1. HfPtSi (Pnma), +1.2% biaxial strain parallel to (001): PBEsol strain energy E_s 5.059 meV/atom, mean biaxial stress (tension positive) 4.257 GPa
2. InAl3O6 (Cm): PW91 directional harmonic mean hole mass ⟨1/m_h*⟩⁻¹ 2.916 m0
3. Sn3Ge2Si9 (R3m): PET-OMat-S (machine-learned potential) E_f 0.1 eV per atom
4. D022 TiAl3, -1.6% strain applied along the [110] axis: PET-OMat-S (machine-learned potential) wavenumber of the lowest-lying optical phonon at the Brillouin zone centre (negative if imaginary) 202.7 cm^-1
5. rutile GeO2 (P42/mnm), +2.25% [100]/[001] shear strain: LDA strain energy E_s 2.076 meV/atom, shearing stress 3.134 GPa
6. Y2ScGaN4 (R3m): SCAN CBM effective mass 0.33 m0
7. Ti4In2BO (P-3m1): PET-OMat-S (machine-learned potential) mean atomic volume 16 A^3/atom
8. TiMoSe2Te2 (P-6m2): optB88-vdW E_f -0.6 eV per atom
9. SnGeO4 (Cmmm), +4.5% uniaxial deformation along [100], cell otherwise fixed: LDA wavenumber of the lowest-lying optical phonon at the Brillouin zone centre (negative if imaginary) 131.9 cm^-1
10. IrCuF8 (Imm2): PBEsol net magnetization 0.2 Bohr magnetons per atom
11. HfZr3Se8 (Amm2): r²SCAN E_f -1.3 eV per atom
12. CdHgS2 (Cm): AM05 mean atomic volume 25 A^3/atom